Calculated properties

1. C (space group Fd-3m, #227), substitutional sulfur next to substitutional beryllium (S_C–Be_C), charge -1, spin 1/2, about Cs symmetry, nucleus: C with 4 C at 1.54 to 1.56 Å, 2.96 Å from the atom with the most spin: HSE06 principal ¹³C hyperfine coupling constant of smallest magnitude 25.9 MHz, A(¹³C) principal value (second largest in magnitude) 26.6 MHz, ¹³C hyperfine tensor eigenvalue with the largest absolute value 29.4 MHz, core spin-polarisation contribution to the ¹³C Fermi contact term 0.13 MHz